[DFT-PBEsol] TlBiSTe [R3m], on the lattice of KBiSTe: computed Eg (direct) = 0.476 eV
[DFT-HSE06] Cd3HgSe4 [Pmm2, No. 25]: computed Eg (direct) = 1.030 eV, hole effective mass mh* harmonically averaged over directions = 0.204 mₑ
[r2SCAN+D3(BJ)] C10H10F6IN2P [C2/m, No. 12], -1% biaxial strain in the (100) plane: computed Eg (direct) = 3.825 eV
[GW (G0W0 from r2SCAN)] Mg2AuAlTe4 [I-42m, No. 121]: computed Eg (direct) = 2.353 eV
[r2SCAN+D3(BJ)] SrI2 [R-3m]: computed Eg (direct) = 4.623 eV
[DFT-PBEsol] Bi2O2S [Pnnm, No. 58], +1% biaxial strain in the (100) plane: computed Eg (direct) = 1.147 eV
[r2SCAN+rVV10] ZnAl2Te4 [P-42m, No. 111]: computed Eg (direct) = 1.990 eV
[DFT-HSE06] chalcopyrite-type ZnSnSb2, -3% biaxial strain in the (110) plane: computed Eg (direct) = 0.506 eV, E_strain = 18.19 meV/atom, half-trace of the in-plane stress tensor (compression negative) = -3.135 GPa; vs lab value: unstrained ZnSnSb2 (chalcopyrite, I-42d): band gap 0.4 eV
[DFT-HSE06] CaTlInPbI6 [R3]: computed Eg (direct) = 3.317 eV, hole effective mass mh* harmonically averaged over directions = 4.097 mₑ
[r2SCAN+rVV10] Sr5Bi2OTe [P4/mmm, No. 123]: computed Eg (direct) = 1.123 eV
[DFT-HSE06] PbCdSTe [R3m]: computed Eg (direct) = 1.147 eV
[DFT-HSE06] In2Ga3P4As [Cm, No. 8], at 2 GPa: computed Eg (direct) = 1.869 eV
[DFT-PBEsol] NaLiCa2Cl6 [R3]: computed Eg (direct) = 5.628 eV
[DFT-HSE06] Cs2TiF2Br2Cl2 [Fmmm, No. 69]: computed Eg (direct) = 3.256 eV
[mTASK] Ba3CaHf2O8 [P-3m1, No. 164]: computed Eg (direct) = 6.672 eV
[DFT-HSE06] Zn3P2O8 [P-1, No. 2], -2.25% uniaxial strain along [010], other dimensions held: computed Eg (direct) = 5.622 eV, hole effective mass mh* harmonically averaged over directions = 1.710 mₑ, E_strain = 2.406 meV/atom, applied uniaxial stress (σ > 0 for tension) = -3.036 GPa